First-principles data

rev-vdW-DF2 run on cyclo[CCCH(O)CHCH] adsorbed on Ru(10-15) (remark: this method missed its lab check) finished: formation energy (against H2O(g), CH4(g) and H2(g)) = 4.98 eV
scalar-relativistic PBE0 run on C + Na system (two neutral atoms in free space), lowest state found, E(AB) − E(A) − E(B) (remark: not checked against measurements) finished: interaction energy (0.07 Å apart) = 8666.4 eV, interaction energy (0.1 Å apart) = 5171.7 eV, interaction energy (0.125 Å apart) = 3632.4 eV, interaction energy (0.15 Å apart) = 2670.4 eV, interaction energy (0.2 Å apart) = 1599.1 eV, interaction energy (0.25 Å apart) = 1062.2 eV
ωB97M-V//ωB97X-D3(BJ) run on anion dissociation (SiCl2(NH2)2⁻ → SiCl(NH2)2 + Cl⁻, gas phase) (remark: not checked against measurements; the ion is at best metastable) finished: dissociation energy at 0 K = 1.24 eV
RPBE run on CsCl-type NiAl, Mo_Ni defect (remark: not checked against measurements) finished: isotropic principal value of the elastic dipole (positive if it expands the crystal) = 7.5 eV
hybrid DFT (HSE06) run on rutile SnO2, H_i defect, minimum-energy configuration at every charge state (remark: not checked against measurements) finished: lowest principal value of the elastic dipole (positive if it expands the crystal) (charge +1, Fermi level at the valence band top) = -2.8 eV, middle principal value of the elastic dipole (positive if it expands the crystal) (charge +1, Fermi level at the valence band top) = 2.9 eV, highest principal value of the elastic dipole (positive if it expands the crystal) (charge +1, Fermi level at the valence band top) = 8.1 eV
ωB97M-V//ωB97X-D3(BJ) run on dissociative ionization of gaseous ClF by electron impact to give Cl + F⁺ + 2 e⁻ (remark: not checked against measurements) finished: thermochemical threshold energy at 0 K = 20.07 eV
DFT (r2SCAN) run on 4H-SiC (P63mc) with Sn on 2.08% of the Si sites (1.0×10²¹ cm⁻³), periodic array of neutral dopants, site beside 4 C (hexagonal), at the undoped r2SCAN lattice, site symmetry 3m, no spin-orbit coupling (remark: not checked against measurements; another form is close in energy, and other methods may prefer it) finished: dopant scattering potential for electrons (rms matrix element times cell volume, between states 1.18 Å⁻¹ apart and 0.00 eV from the band edge) = 17 eV Å³
scalar-relativistic MP2 run on an isolated pair of neutral F and Re atoms, lowest electronic state found, spin-unrestricted (remark: unlike r2SCAN's) finished: net number of unpaired spins (1.4 Å apart) = 0.00
DFT (r2SCAN) run on amorphous Ga2O3, O atom (bonded to 3 Ga; 1.74 Å from the defect) at an O vacancy holding two H (charge +2; as one H on metal and a hydroxyl; the missing O was bonded to 3 Ga; nearest metals Ga at 1.8 Å, Ga at 1.9 Å, Ga at 2.4 Å, Ga at 3.1 Å and Ga at 3.5 Å) (remark: such values missed their lab check; a learned potential made the glass) finished: quadrupole coupling C_Q of ¹⁷O = 5.36 MHz, field-gradient asymmetry η = 0.46
HSE06 on r2SCAN+rVV10 geometries run on polar orthorhombic (Pca21) Hf0.5Zr0.5O2 with Si on 6.25% of the cation sites, clamped to the polar phase's (111) plane at -1% biaxial strain, in its own lowest orientation, one quasi-random Hf15Zr15Si2O64 cell (remark: not checked against measurements) finished: energy relative to the polar Pca21 film = 0.0 meV per formula unit
rev-vdW-DF2 run on dissociation of adsorbed SiBrI3 into SiBrI2* and I* on Si-terminated TaSi2(10-12) finished: Si-I distance in the transition state (breaking bond) = 2.88 Å, magnitude of the transition state's imaginary frequency (rigid slab) = 37 cm-1, net Bader charge on the adsorbate in the transition state = -0.40 e, zero-point correction to the forward barrier = -0.01 eV
LAK on r2SCAN geometries run on amorphous InGaZnO4 cooled from the melt at 3 K/ps, O atom (neighbours Ga at 1.82 Å (which has 4 O), Zn at 1.89 Å (3 O), In at 2.23 Å (6 O); 2.67 Å from the defect) at an O vacancy (charge 0; the missing O was bonded to 1 Ga and 2 Zn; nearest metals Zn at 1.5 Å, Ga at 1.7 Å, Zn at 1.9 Å, Zn at 3.2 Å and Zn at 3.5 Å) (remark: such values missed their lab check; a learned potential made the glass) finished: quadrupole coupling C_Q of ¹⁷O = 4.79 MHz, field-gradient asymmetry η = 0.52
PBE0-D3(BJ)//ωB97X-D3(BJ) run on pre-reaction complex of the gas-phase reaction WCl5 + SiF(OSiH3)3 → WCl4F + SiCl(OSiH3)3, doublet; second reactant: a molecular model of a fluoride; surface modeled: silica (remark: not checked against measurements; strong spin-orbit coupling is left out) finished: enthalpy at 298 K relative to the separated reactants = -37.8 kJ/mol
r2SCAN+rVV10 run on slab model of the monoclinic ZrO2 (-101) surface (P21/c, free-standing, 8 cation layers), O adatoms bound as peroxide, 3 per 35 Å² on each surface (remark: not checked against measurements) finished: mean bond length of O bound to 3 cations (at the surface) = 2.10 Å, mean Bader charge of O bound to 3 cations (at the surface) = -1.28 e, mean bond length of peroxide O bound to 1 cation (at the surface) = 1.99 Å, mean Bader charge of peroxide O bound to 1 cation (at the surface) = -0.54 e, mean bond length of peroxide O bound to 2 cations (at the surface) = 2.22 Å, mean Bader charge of peroxide O bound to 2 cations (at the surface) = -0.64 e
hybrid DFT (HSE06) run on Ge3≡Ge• dangling bond near the GeO2/Ge(001) interface, 1.5 angstroms inside the germanium from interface 2 (remark: one site in one model; this method failed its lab check on Si and SiC) finished: transition level above valence band of Ge (0/-1) = 0.02 eV, transition level below conduction band of Ge (0/-1) = 0.64 eV, transition level above valence band of amorphous GeO2 (0/-1) = 3.20 eV, transition level below conduction band of amorphous GeO2 (0/-1) = 1.99 eV
ωB97M-V//r2SCAN+rVV10 run on a-SiO2 with 4.1 OH/nm², reaction O-H* + Sn(NMe2)4 → O-Sn(NMe2)3* + HNMe2 (first ligand exchange), surface cell area 1.45 nm² (remark: not checked against measurements; one patch of a glass that a learned potential made) finished: adsorption energy before reaction (negative if bound) = -1.49 eV, reaction energy (from the separated reactants to the separated products) = -1.53 eV, reaction energy (from the separated reactants to the separated products, at the best site found) = -1.61 eV, reaction energy (from the separated reactants to the adsorbed products, before desorption) = -1.97 eV, desorption energy of the gaseous product = 0.44 eV
HISS run on monoclinic HfO2 [P21/c, no. 14], Ru_i defect, spin state with total moment 0 μB for defect charge 0 and 1 μB for defect charge -1, metastable form of the defect at charge -1 (remark: one charge is never the lowest (negative U); the host also self-traps holes; such values missed their lab check) finished: emission width at 0 K (hole capture at charge -1) = 0.44 eV
B2GP-PLYP-D3(BJ)//ωB97X-D3(BJ) run on electron-impact fragmentation of RuI(CO)3 gas into the anion RuI(CO)2⁻ and the cation CO⁺ (remark: not checked against measurements) finished: thermochemical threshold energy at 0 K = 12.25 eV
RPBE run on hcp Ru(0001) / D513 Ni2Al3(11-20) junction, listed bottom to top, common cell with 11:2 surface unit cells, peak strain 2.3%, successive crystals' close-packed directions rotated 2° (remark: the same calculation in r2SCAN missed its lab check; an idealized interface) finished: work of adhesion (between the lower Ru and the upper Ni2Al3) = 3.33 J/m²
ωB97M-V//ωB97X-D3(BJ) run on gaseous SnF4(AsH3), name: (arsine)tetrafluorotin finished: As 4p share of the orbital emptied by vertical ionization = 51 %, F 2p share of the orbital emptied by vertical ionization = 27 %, H 1s share of the orbital emptied by vertical ionization = 9 %, As 4s share of the orbital emptied by vertical ionization = 8 %, root-mean-square radius of the orbital emptied by vertical ionization = 1.9 Å
B2GP-PLYP-D3(BJ)//ωB97X-D3(BJ) run on gaseous ReO(NMe2), name: (dimethylamido)oxorhenium (remark: the singlet is spin-contaminated, so the true gap is probably about twice this) finished: electronic energy of the singlet relative to the triplet = 0.26 eV
r2SCAN+rVV10 run on vacancy-compensated Mg-doped Pca2₁ ZrO2, Mg on 3.12% of cation sites and vacancies on 1.56% of O sites, single-domain (111) epitaxial film at +3% in-plane biaxial strain, single Zr31MgO63 SQS, 1 ∥ long axis, 3 ∥ polarization defined relative to the fluorite phase (remark: not checked against measurements; the polar phase is strongly distorted) finished: piezoelectric constant d33,f of a clamped film (along its normal) = 18.24 pm/V
DFT (r2SCAN) run on amorphous In-Ga-Zn oxide (In:Ga:Zn = 4:2:3), Zn atom (bonded to 4 O; 2.47 Å from the defect) at interstitial H (charge -1; as a hydroxyl; nearest metals Zn at 2.5 Å, Zn at 2.5 Å, In at 2.6 Å, In at 2.9 Å and In at 3.0 Å) (remark: such values missed their lab check; a learned potential made the glass; it may ionize in a larger cell; metals trap two of the electrons, and in HSE06 such forms are almost never as stable as charge +1) finished: quadrupole coupling C_Q of ⁶⁷Zn = -15.3 MHz, field-gradient asymmetry η = 0.61
r2SCAN+rVV10//rev-vdW-DF2 run on splitting of chemisorbed CH3CHCHC into adsorbed CH2CHCHC and a hydrogen adatom on Si-terminated C54-type TiSi2(111) (remark: the same calculation in rev-vdW-DF2 missed its lab check; the surface itself rearranges) finished: activation barrier from the adsorbed reactant = 1.33 eV
r2SCAN+rVV10 run on Ce-doped antipolar orthorhombic Pbca Hf0.5Zr0.5O2 with 3.12% of the cation sites occupied by Ce, zero stress, one Zr16Hf15CeO64 special quasirandom structure (SQS) finished: volume per cation site = 33.51 Å³
PBEsol (partly with r2SCAN force constants) + T-matrix and Boltzmann transport run on hexagonal InN, Sn_In defect, [defect] = 1×10²⁰ cm⁻³, q = +1, ignoring scattering from mobile carriers (remark: the same calculation in r2SCAN missed its lab check on dopants that give free carriers; the defect's scattering is probably a little low; the host's gap nearly or wholly closes in this functional) finished: mean phonon-defect scattering rate (0.5 THz) = 0.0033 ns⁻¹, mean phonon-defect scattering rate (1 THz) = 0.052 ns⁻¹, mean phonon-defect scattering rate (1.5 THz) = 0.25 ns⁻¹, mean phonon-defect scattering rate (2 THz) = 0.88 ns⁻¹, mean phonon-defect scattering rate (3 THz) = 6.1 ns⁻¹, mean phonon-defect scattering rate (4 THz) = 8.0 ns⁻¹
PBEsol (partly with r2SCAN force constants) + T-matrix and Boltzmann transport run on c-BN, vacant N lattice site, [defect] = 1×10²⁰ cm⁻³, q = +3, ignoring scattering from mobile carriers (remark: the same calculation in r2SCAN missed its lab check on dopants that give free carriers; the defect's scattering is probably a little low; a lower structure may have been missed; this charge state may not be the stable one) finished: lattice thermal conductivity at 300 K (free paths limited by boundaries to 20 nm) = 49.3 W/(m K), lattice thermal conductivity at 300 K (free paths limited by boundaries to 100 nm) = 107 W/(m K), lattice thermal conductivity at 300 K (free paths limited by boundaries to 1000 nm) = 196 W/(m K)
ωB97M-V/SMD//B3LYP-D4 with 12 explicit outer waters plus a DLPNO-CCSD(T) correction found without them run on the aqueous equilibrium [MoO2(OH)2(H2O)] ⇌ [MoO3(OH)]⁻ + H2O + H⁺ (remark: the same calculation in ωB97M-V/SMD missed its lab check; the method's mean absolute error on like measurements is 1.9 log units) finished: pKa at 25 °C = -1.0
LAK on r2SCAN geometries run on amorphous 2:1:3 indium-gallium-zinc oxide, O atom (bonded to 1 In, 1 Ga and 2 Zn; 3.19 Å from the defect) at an O vacancy holding one H (charge +1; as H on metal; the missing O was bonded to 1 In, 1 Ga and 2 Zn; nearest metals Ga at 1.8 Å, Zn at 2.0 Å, Zn at 2.4 Å, In at 2.6 Å and Zn at 3.5 Å) (remark: such values missed their lab check; a learned potential made the glass) finished: quadrupole coupling C_Q of ¹⁷O = -2.99 MHz
DFT (PBEsol) run on Ru grown pseudomorphically on Cu(100) (remark: the same calculation in r2SCAN+rVV10 missed its lab check on wetting) finished: energy per atom to add monolayer 1 from the unstrained bulk metal (negative if it wets) = 1.02 eV, energy per atom to add monolayer 2 from the unstrained bulk metal = 0.42 eV, energy per atom to add monolayer 3 from the unstrained bulk metal = 0.32 eV, change in surface energy from the first monolayer, against the bulk metal = 2.57 J/m², binding energy per atom of the first monolayer against free atoms (positive if bound) = 6.75 eV, energy per atom to bury the first monolayer under the substrate's top layer = -0.24 eV
r2SCAN+rVV10 run on tetragonal ZrO2 (P42/nmc) doped with nitrogen on 3.12% of the anion sites, charge-balanced by oxygen vacancies on 1.56% of the O sites, fully relaxed Zr32O61N2 supercell finished: density = 6.075 g/cm³, effective polar phonon frequency = 223 cm-1
HSE06-D3//r2SCAN+rVV10 run on H atom adsorbed on an otherwise clean α-Al2O3(0001) slab, coverage of 0.73 × 10¹⁴ cm⁻² (remark: not checked against measurements) finished: adsorption energy (negative if bound) = -1.14 eV, adsorption energy (against half a free H2 molecule) = 1.13 eV